Computed values

According to r2SCAN+rVV10, a single Ru adatom at an A step (with a square microfacet) of Os(0001) has a nearest-neighbor Os distance at the step foot of 2.52 angstrom, a Bader charge at the foot of the step of 0.04 e and an unsigned Hirshfeld atomic spin moment at the foot of the step of 0.85 Bohr magnetons.